compound & theory & remark & Pd-for-Rh substitution energy vs. solid palladium and rhodium [eV] \\
\hline
Pd in place of one Rh atom 4.3 Å below the Al/Rh-terminated RhAl(110) surface & RPBE on rescaled rev-vdW-DF2 geometries & the same calculation in rev-vdW-DF2 missed its lab check on pure metals & 0.58 \\